Computed values

TiCoAs (space group Pnma, orthorhombic), p-type conduction
functional: r2SCAN + spin-orbit coupling
remark: The undoped crystal's own electrons and holes change the coefficient by 10 μV/K or more up to 10²¹ per cm³ at 300 K, up to 10²¹ at 600 K and up to 10²¹ at 900 K, and the second set's often at heavier doping and lower temperature too. Those values, of which some even have their sign reversed, hang on the overlap, and on giving electrons and holes the same relaxation time. r2SCAN can close a real gap. HSE06 gives these bands no gap
Seebeck coefficient at 600 K and a carrier concentration of 1e+18 cm⁻³: -11 μV/K
Seebeck coefficient at 600 K and a carrier concentration of 1e+19 cm⁻³: -10 μV/K
Seebeck coefficient at 600 K and a carrier concentration of 1e+20 cm⁻³: -5 μV/K
Seebeck coefficient at 600 K and a carrier concentration of 1e+21 cm⁻³: 38 μV/K

InSnF3 (space group Cm), electrons
functional: r2SCAN + spin-orbit coupling
Seebeck coefficient at 600 K and a carrier concentration of 1e+18 cm⁻³: -693 μV/K
Seebeck coefficient at 600 K and a carrier concentration of 1e+19 cm⁻³: -495 μV/K
Seebeck coefficient at 600 K and a carrier concentration of 1e+20 cm⁻³: -300 μV/K
Seebeck coefficient at 600 K and a carrier concentration of 1e+21 cm⁻³: -125 μV/K

ZnInAlSe4 (space group I-4, tetragonal), negative charge carriers (e⁻)
functional: r2SCAN + spin-orbit coupling
Seebeck coefficient at 600 K and a carrier concentration of 1e+18 cm⁻³: -378 μV/K
Seebeck coefficient at 600 K and a carrier concentration of 1e+19 cm⁻³: -192 μV/K
Seebeck coefficient at 600 K and a carrier concentration of 1e+20 cm⁻³: -71 μV/K

CuAu-ordered Ga0.5Al0.5N, p-type conduction
functional: r2SCAN + spin-orbit coupling
Seebeck coefficient at 600 K and a carrier concentration of 1e+18 cm⁻³: 743 μV/K
Seebeck coefficient at 600 K and a carrier concentration of 1e+19 cm⁻³: 545 μV/K
Seebeck coefficient at 600 K and a carrier concentration of 1e+20 cm⁻³: 350 μV/K
Seebeck coefficient at 600 K and a carrier concentration of 1e+21 cm⁻³: 176 μV/K

Nb2FePtSn2 (space group I-42d, tetragonal), negative charge carriers (e⁻)
functional: r2SCAN + spin-orbit coupling
remark: The undoped crystal's own electrons and holes change the coefficient by 10 μV/K or more up to 10¹⁸ per cm³ at 600 K and up to 10¹⁹ at 900 K, and the second set's often at heavier doping and lower temperature too. Those values hang on the gap, and on giving electrons and holes the same relaxation time. HSE06 gives these bands a gap of 1.08 eV
Seebeck coefficient at 600 K and a carrier concentration of 1e+18 cm⁻³: -531 μV/K
Seebeck coefficient at 600 K and a carrier concentration of 1e+19 cm⁻³: -356 μV/K
Seebeck coefficient at 600 K and a carrier concentration of 1e+20 cm⁻³: -172 μV/K
Seebeck coefficient at 600 K and a carrier concentration of 1e+21 cm⁻³: -53 μV/K

ZnGe(PO4)2 (space group C2/m, monoclinic), negative charge carriers (e⁻)
functional: HSE06 + spin-orbit coupling
Seebeck coefficient at 600 K and a carrier concentration of 1e+18 cm⁻³: -478 μV/K
Seebeck coefficient at 600 K and a carrier concentration of 1e+19 cm⁻³: -284 μV/K
Seebeck coefficient at 600 K and a carrier concentration of 1e+20 cm⁻³: -114 μV/K

Ca3AsCl3 (space group Pm-3m, cubic), p-type conduction
functional: HSE06 + spin-orbit coupling
Seebeck coefficient at 600 K and a carrier concentration of 1e+18 cm⁻³: 562 μV/K
Seebeck coefficient at 600 K and a carrier concentration of 1e+19 cm⁻³: 366 μV/K
Seebeck coefficient at 600 K and a carrier concentration of 1e+20 cm⁻³: 184 μV/K
Seebeck coefficient at 600 K and a carrier concentration of 1e+21 cm⁻³: 77 μV/K

CaInBr3 (space group Cmcm), electrons
functional: r2SCAN + spin-orbit coupling
Seebeck coefficient at 600 K and a carrier concentration of 1e+18 cm⁻³: -603 μV/K
Seebeck coefficient at 600 K and a carrier concentration of 1e+19 cm⁻³: -409 μV/K
Seebeck coefficient at 600 K and a carrier concentration of 1e+20 cm⁻³: -244 μV/K
Seebeck coefficient at 600 K and a carrier concentration of 1e+21 cm⁻³: -124 μV/K

silver sulphate (space group I-42m, tetragonal), negative charge carriers (e⁻)
functional: r2SCAN + spin-orbit coupling
Seebeck coefficient at 600 K and a carrier concentration of 1e+18 cm⁻³: -495 μV/K
Seebeck coefficient at 600 K and a carrier concentration of 1e+19 cm⁻³: -299 μV/K
Seebeck coefficient at 600 K and a carrier concentration of 1e+20 cm⁻³: -125 μV/K

Be4TeO7 (space group F-43m, cubic), negative charge carriers (e⁻)
functional: HSE06 + spin-orbit coupling
Seebeck coefficient at 600 K and a carrier concentration of 1e+18 cm⁻³: -443 μV/K
Seebeck coefficient at 600 K and a carrier concentration of 1e+19 cm⁻³: -250 μV/K
Seebeck coefficient at 600 K and a carrier concentration of 1e+20 cm⁻³: -91 μV/K

Pt2SeS3 (space group C2/m), holes
functional: r2SCAN + spin-orbit coupling
remark: The undoped crystal's own electrons and holes change the coefficient by 10 μV/K or more up to 10¹⁹ per cm³ at 900 K, and the second set's often at heavier doping and lower temperature too. Those values, of which some even have their sign reversed, hang on the gap, and on giving electrons and holes the same relaxation time. r2SCAN usually makes a gap too narrow. HSE06 gives these bands a gap of 1.45 eV
Seebeck coefficient at 600 K and a carrier concentration of 1e+18 cm⁻³: 744 μV/K
Seebeck coefficient at 600 K and a carrier concentration of 1e+19 cm⁻³: 550 μV/K
Seebeck coefficient at 600 K and a carrier concentration of 1e+20 cm⁻³: 352 μV/K
Seebeck coefficient at 600 K and a carrier concentration of 1e+21 cm⁻³: 158 μV/K

silver hexafluorogermanate (space group P21/c, monoclinic), negative charge carriers (e⁻)
functional: r2SCAN + spin-orbit coupling
Seebeck coefficient at 600 K and a carrier concentration of 1e+18 cm⁻³: -502 μV/K
Seebeck coefficient at 600 K and a carrier concentration of 1e+19 cm⁻³: -306 μV/K
Seebeck coefficient at 600 K and a carrier concentration of 1e+20 cm⁻³: -130 μV/K

Ca3Al2Ge2 (space group Immm, orthorhombic), p-type conduction
functional: r2SCAN + spin-orbit coupling
remark: The undoped crystal's own electrons and holes change the coefficient by 10 μV/K or more up to 10²¹ per cm³ at 300 K, up to 10²¹ at 600 K and up to 10²¹ at 900 K, and the second set's often at heavier doping and lower temperature too. Those values, of which some even have their sign reversed, hang on the overlap, and on giving electrons and holes the same relaxation time. r2SCAN can close a real gap. HSE06 gives these bands no gap
Seebeck coefficient at 600 K and a carrier concentration of 1e+18 cm⁻³: -2 μV/K
Seebeck coefficient at 600 K and a carrier concentration of 1e+19 cm⁻³: -2 μV/K
Seebeck coefficient at 600 K and a carrier concentration of 1e+20 cm⁻³: -2 μV/K
Seebeck coefficient at 600 K and a carrier concentration of 1e+21 cm⁻³: -7 μV/K

K2Pb(OH)6 (space group R-3), holes
functional: HSE06 + spin-orbit coupling
Seebeck coefficient at 600 K and a carrier concentration of 1e+18 cm⁻³: 831 μV/K
Seebeck coefficient at 600 K and a carrier concentration of 1e+19 cm⁻³: 633 μV/K
Seebeck coefficient at 600 K and a carrier concentration of 1e+20 cm⁻³: 434 μV/K
Seebeck coefficient at 600 K and a carrier concentration of 1e+21 cm⁻³: 235 μV/K

Ge3Sb2O9 (space group P63/m, hexagonal), p-type conduction
functional: r2SCAN + spin-orbit coupling
Seebeck coefficient at 600 K and a carrier concentration of 1e+18 cm⁻³: 650 μV/K
Seebeck coefficient at 600 K and a carrier concentration of 1e+19 cm⁻³: 452 μV/K
Seebeck coefficient at 600 K and a carrier concentration of 1e+20 cm⁻³: 259 μV/K
Seebeck coefficient at 600 K and a carrier concentration of 1e+21 cm⁻³: 95 μV/K

NaCu2NbS4 (space group Ama2, orthorhombic), negative charge carriers (e⁻)
functional: HSE06 + spin-orbit coupling
Seebeck coefficient at 600 K and a carrier concentration of 1e+18 cm⁻³: -700 μV/K
Seebeck coefficient at 600 K and a carrier concentration of 1e+19 cm⁻³: -502 μV/K
Seebeck coefficient at 600 K and a carrier concentration of 1e+20 cm⁻³: -306 μV/K
Seebeck coefficient at 600 K and a carrier concentration of 1e+21 cm⁻³: -127 μV/K

Mg2HgTe3 (space group Cc, monoclinic), p-type conduction
functional: HSE06 + spin-orbit coupling
Seebeck coefficient at 600 K and a carrier concentration of 1e+18 cm⁻³: 604 μV/K
Seebeck coefficient at 600 K and a carrier concentration of 1e+19 cm⁻³: 407 μV/K
Seebeck coefficient at 600 K and a carrier concentration of 1e+20 cm⁻³: 218 μV/K
Seebeck coefficient at 600 K and a carrier concentration of 1e+21 cm⁻³: 74 μV/K

NaCuTiS3 (space group Pnma), holes
functional: r2SCAN + spin-orbit coupling
remark: The undoped crystal's own electrons and holes change the coefficient by 10 μV/K or more up to 10¹⁸ per cm³ at 300 K, up to 10²⁰ at 600 K and up to 10²⁰ at 900 K, and the second set's often at heavier doping and lower temperature too. Those values hang on the gap, and on giving electrons and holes the same relaxation time. r2SCAN usually makes a gap too narrow. HSE06 gives these bands a gap of 0.96 eV
Seebeck coefficient at 600 K and a carrier concentration of 1e+18 cm⁻³: 58 μV/K
Seebeck coefficient at 600 K and a carrier concentration of 1e+19 cm⁻³: 128 μV/K
Seebeck coefficient at 600 K and a carrier concentration of 1e+20 cm⁻³: 231 μV/K
Seebeck coefficient at 600 K and a carrier concentration of 1e+21 cm⁻³: 65 μV/K

Na7Al3O8 (space group P-1, triclinic), p-type conduction
functional: HSE06 + spin-orbit coupling
remark: The holes are so heavy that they may hop rather than move in bands, which the calculation assumes
Seebeck coefficient at 600 K and a carrier concentration of 1e+18 cm⁻³: 792 μV/K
Seebeck coefficient at 600 K and a carrier concentration of 1e+19 cm⁻³: 594 μV/K
Seebeck coefficient at 600 K and a carrier concentration of 1e+20 cm⁻³: 395 μV/K
Seebeck coefficient at 600 K and a carrier concentration of 1e+21 cm⁻³: 194 μV/K

K2ZnSb(SH)S3 (space group P-1, triclinic), p-type conduction
functional: r2SCAN + spin-orbit coupling
Seebeck coefficient at 600 K and a carrier concentration of 1e+18 cm⁻³: 751 μV/K
Seebeck coefficient at 600 K and a carrier concentration of 1e+19 cm⁻³: 553 μV/K
Seebeck coefficient at 600 K and a carrier concentration of 1e+20 cm⁻³: 355 μV/K
Seebeck coefficient at 600 K and a carrier concentration of 1e+21 cm⁻³: 158 μV/K

CsSrF3 (space group Pm-3m), holes
functional: HSE06 + spin-orbit coupling
Seebeck coefficient at 600 K and a carrier concentration of 1e+18 cm⁻³: 899 μV/K
Seebeck coefficient at 600 K and a carrier concentration of 1e+19 cm⁻³: 701 μV/K
Seebeck coefficient at 600 K and a carrier concentration of 1e+20 cm⁻³: 503 μV/K
Seebeck coefficient at 600 K and a carrier concentration of 1e+21 cm⁻³: 304 μV/K

ordered Cd0.2Zn0.8Se (space group R3m, rhombohedral), p-type conduction
functional: HSE06 + spin-orbit coupling
Seebeck coefficient at 600 K and a carrier concentration of 1e+18 cm⁻³: 521 μV/K
Seebeck coefficient at 600 K and a carrier concentration of 1e+19 cm⁻³: 325 μV/K
Seebeck coefficient at 600 K and a carrier concentration of 1e+20 cm⁻³: 150 μV/K
Seebeck coefficient at 600 K and a carrier concentration of 1e+21 cm⁻³: 62 μV/K

Ag2CdSiTe4 (space group I-42m), holes
functional: r2SCAN + spin-orbit coupling
remark: The undoped crystal's own electrons and holes change the coefficient by 10 μV/K or more up to 10¹⁸ per cm³ at 600 K and up to 10¹⁹ at 900 K, and the second set's often at heavier doping and lower temperature too. Those values, of which some even have their sign reversed, hang on the gap, and on giving electrons and holes the same relaxation time. r2SCAN usually makes a gap too narrow. HSE06 gives these bands a gap of 0.90 eV
Seebeck coefficient at 600 K and a carrier concentration of 1e+18 cm⁻³: 523 μV/K
Seebeck coefficient at 600 K and a carrier concentration of 1e+19 cm⁻³: 360 μV/K
Seebeck coefficient at 600 K and a carrier concentration of 1e+20 cm⁻³: 196 μV/K
Seebeck coefficient at 600 K and a carrier concentration of 1e+21 cm⁻³: 92 μV/K

NASICON-type NZP, negative charge carriers (e⁻)
functional: r2SCAN + spin-orbit coupling
remark: The electrons are so heavy that they may hop rather than move in bands, which the calculation assumes
Seebeck coefficient at 600 K and a carrier concentration of 1e+18 cm⁻³: -771 μV/K
Seebeck coefficient at 600 K and a carrier concentration of 1e+19 cm⁻³: -573 μV/K
Seebeck coefficient at 600 K and a carrier concentration of 1e+20 cm⁻³: -374 μV/K
Seebeck coefficient at 600 K and a carrier concentration of 1e+21 cm⁻³: -176 μV/K

LaScMoO6 (space group P312), electrons
functional: r2SCAN + spin-orbit coupling
Seebeck coefficient at 600 K and a carrier concentration of 1e+18 cm⁻³: -768 μV/K
Seebeck coefficient at 600 K and a carrier concentration of 1e+19 cm⁻³: -569 μV/K
Seebeck coefficient at 600 K and a carrier concentration of 1e+20 cm⁻³: -373 μV/K
Seebeck coefficient at 600 K and a carrier concentration of 1e+21 cm⁻³: -189 μV/K

InNb3O9 (space group P21, monoclinic), p-type conduction
functional: r2SCAN + spin-orbit coupling
remark: The holes are so heavy that they may hop rather than move in bands, which the calculation assumes
Seebeck coefficient at 600 K and a carrier concentration of 1e+18 cm⁻³: 832 μV/K
Seebeck coefficient at 600 K and a carrier concentration of 1e+19 cm⁻³: 634 μV/K
Seebeck coefficient at 600 K and a carrier concentration of 1e+20 cm⁻³: 436 μV/K
Seebeck coefficient at 600 K and a carrier concentration of 1e+21 cm⁻³: 239 μV/K

LiGeBO4 (space group I-4, tetragonal), negative charge carriers (e⁻)
functional: HSE06 + spin-orbit coupling
Seebeck coefficient at 600 K and a carrier concentration of 1e+18 cm⁻³: -513 μV/K
Seebeck coefficient at 600 K and a carrier concentration of 1e+19 cm⁻³: -317 μV/K
Seebeck coefficient at 600 K and a carrier concentration of 1e+20 cm⁻³: -139 μV/K

YWB4 (space group Pbam), holes
functional: HSE06 + spin-orbit coupling
Seebeck coefficient at 600 K and a carrier concentration of 1e+18 cm⁻³: 96 μV/K
Seebeck coefficient at 600 K and a carrier concentration of 1e+19 cm⁻³: 368 μV/K
Seebeck coefficient at 600 K and a carrier concentration of 1e+20 cm⁻³: 217 μV/K
Seebeck coefficient at 600 K and a carrier concentration of 1e+21 cm⁻³: 70 μV/K

aluminium hydroxide (space group P212121, orthorhombic), p-type conduction
functional: HSE06 + spin-orbit coupling
remark: The holes are so heavy that they may hop rather than move in bands, which the calculation assumes
Seebeck coefficient at 600 K and a carrier concentration of 1e+18 cm⁻³: 875 μV/K
Seebeck coefficient at 600 K and a carrier concentration of 1e+19 cm⁻³: 676 μV/K
Seebeck coefficient at 600 K and a carrier concentration of 1e+20 cm⁻³: 478 μV/K
Seebeck coefficient at 600 K and a carrier concentration of 1e+21 cm⁻³: 281 μV/K

ZnGaAlTe2Se2 (space group P1, triclinic), negative charge carriers (e⁻)
functional: HSE06 + spin-orbit coupling
Seebeck coefficient at 600 K and a carrier concentration of 1e+18 cm⁻³: -537 μV/K
Seebeck coefficient at 600 K and a carrier concentration of 1e+19 cm⁻³: -344 μV/K
Seebeck coefficient at 600 K and a carrier concentration of 1e+20 cm⁻³: -182 μV/K
Seebeck coefficient at 600 K and a carrier concentration of 1e+21 cm⁻³: -72 μV/K

BST50 (space group P4/mmm, tetragonal), negative charge carriers (e⁻)
functional: HSE06 + spin-orbit coupling
Seebeck coefficient at 600 K and a carrier concentration of 1e+18 cm⁻³: -697 μV/K
Seebeck coefficient at 600 K and a carrier concentration of 1e+19 cm⁻³: -499 μV/K
Seebeck coefficient at 600 K and a carrier concentration of 1e+20 cm⁻³: -304 μV/K
Seebeck coefficient at 600 K and a carrier concentration of 1e+21 cm⁻³: -130 μV/K

BaAl4Sb2O12 (space group I4/m), electrons
functional: r2SCAN + spin-orbit coupling
Seebeck coefficient at 600 K and a carrier concentration of 1e+18 cm⁻³: -485 μV/K
Seebeck coefficient at 600 K and a carrier concentration of 1e+19 cm⁻³: -290 μV/K
Seebeck coefficient at 600 K and a carrier concentration of 1e+20 cm⁻³: -118 μV/K